| Crystal | Symmetry | System | Method | Remark | Work function [eV] |
|---|---|---|---|---|---|
| ZnAgHf | - | (100)-cut slab, about 8 Å thick (on the ordered crystal's own axes) | HSE06 | - | 3.75 |
| CuPbF<sub>4</sub>(010) surface | C2/m, #12 | 11.5 Å film | r2SCAN | doubtful | 7.26 |
| Bi<sub>2</sub>Y<sub>3</sub>S(11-20) surface | P-3m1, #164 | 8.4 Å film | vdW-DF2 | doubtful | 3.56 |
| CuY<sub>3</sub>Mg<sub>3</sub>Si<sub>2</sub>(10-10) surface | P-62m, #189 | 6.2 Å film | HSE06 | - | 3.06 |
| ZnAgZr<sub>4</sub>(110) surface | P4/mmm, #123 | 9.2 Å film | LDA | - | 4.25 |
| D022 Ni<sub>3</sub>W(100) surface | - | 5.3 Å film | PBEsol | - | 4.91 |
| LaPtGe3 | I4mm | (100) surface, 6.7 Å film | r2SCAN+SOC | - | 4.01 |
| W<sub>2</sub>Zr<sub>2</sub>C<sub>3</sub>(11-20) surface | R-3m, #166 | 4.7 Å film | PBEsol | - | 3.58 |